| Crystal | Case | Theory | Remark | Result |
|---|---|---|---|---|
| amorphous gallium-zinc oxide (1:1 Ga:Zn) | O atom (bonded to 2 Ga and 1 Zn; to 3 Ga and 1 Zn without the defect; 2.84 Å from the defect) at interstitial H (charge -1; as a hydroxyl; nearest metals Ga at 2.5 Å, Zn at 2.6 Å, Zn at 2.7 Å, Ga at 2.7 Å and Ga at 3.6 Å) | DFT-r2SCAN | such values missed their lab check; a learned potential made the glass; metals trap two of the electrons; includes a lasting rearrangement of the glass | ¹⁷O NMR quadrupolar coupling parameter C_Q 5.00 MHz; EFG asymmetry parameter η 0.64 |
| a-InGaZnO4 cooled at a rate of 3 × 10¹² K/s | O atom (bonded to 2 Ga and 1 Zn; 2.61 Å from the defect) at an O vacancy holding one H (charge -1; as H on metal; the missing O was bonded to 2 Ga and 2 Zn; nearest metals Ga at 1.6 Å, Zn at 1.7 Å, Zn at 2.0 Å, Ga at 2.5 Å and Zn at 3.4 Å) | HSE06 on r2SCAN geometries | such values missed their lab check; a learned potential made the glass; it may ionize in a larger cell; metals trap two of the electrons, and in HSE06 such forms are almost never as stable as charge +1 | ¹⁷O NMR quadrupolar coupling parameter C_Q 3.91 MHz |
| amorphous gallium-zinc oxide (5:1 Ga:Zn) | O atom (bonded to 2 Ga and 1 Zn; 3.53 Å from the defect) at interstitial H (charge +1; as a hydroxyl; nearest metals Ga at 2.5 Å, Ga at 2.5 Å, Ga at 2.8 Å, Zn at 3.1 Å and Zn at 3.3 Å) | DFT-r2SCAN | such values missed their lab check; a learned potential made the glass | ¹⁷O NMR quadrupolar coupling parameter C_Q 5.16 MHz; EFG asymmetry parameter η 0.65 |
| amorphous In-Zn oxide (In:Zn = 5:1) | O atom (bonded to 3 In and 1 Zn at 1.91 to 2.26 Å), defect-free, quenched sample 6 | DFT-r2SCAN | such values missed their lab check; a learned potential made the glass | ¹⁷O NMR quadrupolar coupling parameter C_Q -1.83 MHz; EFG asymmetry parameter η 0.39 |
| amorphous indium-gallium oxide (2:1 In:Ga) | O atom (bonded to 4 In at 2.06 to 2.36 Å), defect-free, quenched sample 4 | HSE06 on r2SCAN geometries | such values missed their lab check; a learned potential made the glass | ¹⁷O NMR quadrupolar coupling parameter C_Q 1.53 MHz |
| amorphous Ga-Zn oxide (Ga:Zn = 1:2) | O atom (bonded to 1 Ga and 3 Zn; 2.89 Å from the defect) at interstitial H (charge +1; as a hydroxyl; nearest metals Zn at 2.3 Å, Zn at 2.4 Å, Ga at 2.5 Å, Zn at 2.5 Å and Zn at 2.5 Å) | HSE06 on r2SCAN geometries | such values missed their lab check; a learned potential made the glass | ¹⁷O NMR quadrupolar coupling parameter C_Q -2.42 MHz |
| amorphous In-Ga-Zn oxide (In:Ga:Zn = 2:1:2) | O atom (bonded to 3 In; 2.54 Å from the defect) at an O vacancy (charge 0; the missing O was bonded to 3 In and 1 Zn; nearest metals In at 1.7 Å, Zn at 1.8 Å, In at 2.1 Å, In at 2.6 Å and Zn at 3.5 Å) | HSE06 on r2SCAN geometries | such values missed their lab check; a learned potential made the glass | ¹⁷O NMR quadrupolar coupling parameter C_Q 4.59 MHz |
| a-In–Ga–Zn–O with cation ratio In:Ga:Zn = 1:3:6 | O atom (bonded to 1 In, 1 Ga and 1 Zn at 1.85 to 2.01 Å), defect-free, quenched sample 7 | DFT-r2SCAN | such values missed their lab check; a learned potential made the glass | ¹⁷O NMR quadrupolar coupling parameter C_Q 5.07 MHz; EFG asymmetry parameter η 0.65 |
| a-In–Ga–Zn–O with cation ratio In:Ga:Zn = 4:1:1 | O atom (bonded to 3 In and 1 Zn; 3.58 Å from the defect) at an O vacancy (charge +2; the missing O was bonded to 2 In and 1 Ga; nearest metals In at 2.5 Å, Ga at 2.6 Å, In at 2.6 Å, In at 3.2 Å and In at 3.5 Å) | HSE06 on r2SCAN geometries | such values missed their lab check; a learned potential made the glass; the sign means little, as η is near 1 | ¹⁷O NMR quadrupolar coupling parameter C_Q -0.65 MHz |
| a-In–Ga–Zn–O with cation ratio In:Ga:Zn = 1:1:4 | O atom (bonded to 2 Ga and 2 Zn; 3.69 Å from the defect) at an O vacancy (charge 0; the missing O was bonded to 4 Zn; nearest metals Zn at 1.6 Å, Zn at 1.7 Å, Zn at 1.8 Å, Zn at 1.8 Å and Ga at 3.5 Å) | HSE06 on r2SCAN geometries | such values missed their lab check; a learned potential made the glass | ¹⁷O NMR quadrupolar coupling parameter C_Q 1.85 MHz |
| amorphous gallium-zinc oxide (2:1 Ga:Zn) | O atom (bonded to 2 Ga and 1 Zn; 3.77 Å from the defect) at an O vacancy with one H 2.8 Å away (charge -1; as H on metal; the missing O was bonded to 2 Ga and 1 Zn; the metals nearest to the vacant site are Ga at 1.5 Å, Ga at 1.5 Å, Zn at 2.6 Å, Ga at 3.5 Å and Zn at 3.5 Å) | HSE06 on r2SCAN geometries | such values missed their lab check; a learned potential made the glass; metals trap two of the electrons | ¹⁷O NMR quadrupolar coupling parameter C_Q 5.40 MHz |
| a-In–Ga–Zn–O with cation ratio In:Ga:Zn = 2:1:3 | O atom (bonded to 4 Zn; 3.35 Å from the defect) at an O vacancy holding one H (charge +1; as H on metal; the missing O was bonded to 3 In and 1 Zn; nearest metals In at 2.0 Å, In at 2.1 Å, Zn at 2.5 Å, In at 2.6 Å and Zn at 3.2 Å) | DFT-r2SCAN | such values missed their lab check; a learned potential made the glass | ¹⁷O NMR quadrupolar coupling parameter C_Q 1.64 MHz; EFG asymmetry parameter η 0.89 |